DFT results

Within r2SCAN+rVV10, tetragonal P42/nmc Hf₀.₅Zr₀.₅O₂ with Mg substituting 3.12% of the cation sites and charge-compensating vacancies on 1.56% of the O sites (clamped to the polar phase's (111) plane at -2% biaxial strain, in its own lowest orientation, one quasi-random Zr16Hf15MgO63 cell) (remark: the tetragonal cell is distorted, and is tetragonal only on average) is found to have a mean Bader net atomic charge on magnesium of 1.77 e, a mean Bader net atomic charge on hafnium of 2.73 e, a mean Bader net atomic charge on zirconium of 2.69 e and a mean Bader net atomic charge on oxygen of -1.36 e.

Within PBEsol ΔSCF on r2SCAN+rVV10 geometries, a surface Ti atom (bonded to 8 Si, and to C of the adsorbate; 0.1 Å above the adsorbate-free surface's top heavy atom) beside intact adsorbed HfCp(NMe2)3 on clean C54-TiSi₂(001) slab (coverage 0.64 per nm²) (remark: its lab check passed, but had no case like this; the thin slab distorts; the surface is metastable, as it has a lower form; partly dissociated, with a bond stretched by over 18%) is found to have a Ti 2p3/2 relative binding energy (substrate line set to zero) of 0.56 eV.

Within ωB97M-V//r2SCAN+rVV10, CoCp(CO)2 adsorbed on fluorinated α-Al2O3(0001), with 15.3 bridging F per nm² (coverage 0.73 per nm², intact) (remark: not checked against measurements) is found to have an adsorption energy E_ads (negative = exothermic) of -0.51 eV.

the aqueous oxidation of the Si-As bond of SiH2(OH)-AsH2 (a cluster model of arsenic-doped silicon) by HO2⁻ (3 further explicit waters, etchant at 1 mol/L, multistep oxidation) was studied in DLPNO-CCSD(T)/CBS//B3LYP-D4 plus ωB97M-V/SMD solvation (remark: this method missed its lab check), where its Gibbs energy of activation at 25 °C taken as the largest increase from the reactants or any preceding minimum equals 38.4 kJ/mol and its log10 of the reaction rate per bond in 1/s from the Eyring equation at 25 °C with 1 M etchant equals 6.1.

Within LAK on r2SCAN geometries, an O atom (neighbours Ga at 1.87 Å (which has 4 O), Ga at 1.90 Å (3 O), Zn at 2.05 Å (4 O), Zn at 2.23 Å (5 O); 3.41 Å from the defect) at an O vacancy (charge +1; the missing O was bonded to 3 Ga; nearest metals Ga at 2.0 Å, Ga at 2.4 Å, Ga at 2.5 Å, Ga at 3.1 Å and Zn at 3.5 Å) in amorphous gallium zinc oxide with an atomic Ga:Zn ratio of 5:1 (remark: not checked against measurements; a learned potential made the glass; this form is never the stable one in HSE06) is found to have a ¹⁷O a_iso of -86.0 MHz, a smallest-magnitude ¹⁷O A-tensor principal component of -76.0 MHz, a ¹⁷O hyperfine tensor eigenvalue of second-largest magnitude of -76.0 MHz and a ¹⁷O hyperfine principal value (largest in magnitude) of -106 MHz.

Al at the Σ9 (221)[1-10] symmetric tilt grain boundary in fcc Cu (one solute atom per 0.77 nm²) was studied in PBEsol (remark: only its sign in r2SCAN was checked against measurements), where its Rice-Wang change in cleavage work per impurity atom (negative when embrittling), impurity at its minimum-energy site on either cleaved surface equals -0.12 eV.

Within scalar-relativistic r2SCAN, a free pair of neutral oxygen and manganese atoms (lowest electronic state found, the interaction energy over the bare nuclei's repulsion) (remark: not checked against measurements) is found to have a screening function at r = 0.9 Å of 0.0110, a screening function at r = 1 Å of 0.00671, a screening function at r = 1.1 Å of 0.00362, a screening function at r = 1.2 Å of 0.00121, a screening function at r = 1.3 Å of -0.000554 and a screening function at r = 1.4 Å of -0.00170.

An O atom (bonded to 3 In and 1 Ga at 1.90 to 2.23 Å) in a-InGaZnO₄ (cooling rate 3 K/ps) (defect-free, quenched sample 1) was studied in r2SCAN with semicore states (remark: such values missed their lab check; a learned potential made the glass; the sign means little, as η is near 1), where its ¹⁷O QCC (C_Q) equals -2.98 MHz.